Mg/O co-substituted zinc-blende Al0.67Sc0.33N with cation-site Mg and anion-site O fractions of 4.17% and 4.17% respectively, relaxed lattice parameters and positions (zero stress), one Al30Sc16Mg2N46O2 SQS, no configurational averaging; r²SCAN+rVV10; mean qB(Al): 2.48 e; mean qB(Sc): 1.87 e; mean qB(Mg): 1.69 e; mean qB(N): -2.27 e; mean qB(O): -1.59 e
rs-Al0.67Sc0.33N with 16.7 cation% B, relaxed lattice parameters and positions (zero stress), one Al24Sc16B8N48 SQS, no configurational averaging; r²SCAN+rVV10; mean qB(Al): 2.52 e; mean qB(Sc): 1.90 e; mean qB(B): 2.25 e; mean qB(N): -2.27 e
neodymium-doped wurtzite AlN (16.7% of cation sites), relaxed lattice parameters and positions (zero stress), one Al40Nd8N48 SQS, no configurational averaging; r²SCAN+rVV10; mean qB(Al): 2.48 e; mean qB(Nd): 1.85 e; mean qB(N): -2.38 e
Gd-doped zinc-blende Al0.67Sc0.33N (4.17% of cations replaced), relaxed lattice parameters and positions (zero stress), one Al30Sc16Gd2N48 SQS, no configurational averaging; r²SCAN+rVV10; mean qB(Al): 2.48 e; mean qB(Sc): 1.86 e; mean qB(Gd): 1.84 e; mean qB(N): -2.25 e
polar o-HfO2 with 6.25% of the cations replaced by Al and 1.56% of the O sites left vacant as compensation, (001) film, εxx = εyy = 0%, single SQS cell (Hf30Al2O63); r²SCAN+rVV10; mean qB(Al): 2.59 e; mean qB(Hf): 2.73 e; mean qB(O): -1.38 e
AlN, layered hexagonal, buckling suppressed by constraint, Lu dopant on 16.7% of cation sites, in-plane cell vectors of the wurtzite phase's (0001) plane scaled by +3% biaxial strain, one special quasi-random Al40Lu8N48 cell; r²SCAN+rVV10; mean qB(Al): 2.52 e; mean qB(Lu): 1.91 e; mean qB(N): -2.42 e
wurtzite AlN with Ca on 8.33% of the cation sites and Si on 8.33% of the cation sites, (0001) film at -3% biaxial strain, one quasi-random Al40Ca4Si4N48 cell; r²SCAN+rVV10; mean qB(Al): 2.50 e; mean qB(Ca): 1.40 e; mean qB(Si): 3.15 e; mean qB(N): -2.46 e
Zr-substituted Al0.75Sc0.25N in the zinc blende structure, 6.25% of cation sites, charge-balanced by empty cation sites (2.08% of cation sites), relaxed lattice parameters and positions (zero stress), one Al32Sc12Zr3N48 SQS, no configurational averaging; r²SCAN+rVV10; mean qB(Al): 2.48 e; mean qB(Sc): 1.86 e; mean qB(Zr): 2.24 e; mean qB(N): -2.26 e
AlN, layered hexagonal, buckling suppressed by constraint, In dopant on 8.33% of cation sites, in-plane cell vectors of the wurtzite phase's (0001) plane scaled by -2% biaxial strain, one special quasi-random Al44In4N48 cell; r²SCAN+rVV10; mean qB(Al): 2.52 e; mean qB(In): 1.64 e; mean qB(N): -2.45 e
layered hexagonal Al0.67Sc0.33N (layers constrained to be planar) doped with 6.25% Be on the cation sublattice and charge-compensated by 2.08% vacancies on the N sublattice, relaxed lattice parameters and positions (zero stress), one Al29Sc16Be3N47 SQS, no configurational averaging; r²SCAN+rVV10; mean qB(Al): 2.51 e; mean qB(Sc): 1.87 e; mean qB(Be): 1.73 e; mean qB(N): -2.29 e
HfO2:(Al,Nb) in the polar Pca2₁ phase, on 6.25% and 6.25% of cation sites respectively, (001) film, εxx = εyy = -2%, single SQS cell (Hf28Al2Nb2O64); r²SCAN+rVV10; mean qB(Al): 2.60 e; mean qB(Hf): 2.72 e; mean qB(Nb): 2.88 e; mean qB(O): -1.36 e
wurtzite Al0.67Sc0.33N with Y on 16.7% of the cation sites, (0001) film at +2% biaxial strain, one quasi-random Al24Sc16Y8N48 cell; r²SCAN+rVV10; mean qB(Al): 2.48 e; mean qB(Sc): 1.89 e; mean qB(Y): 1.97 e; mean qB(N): -2.20 e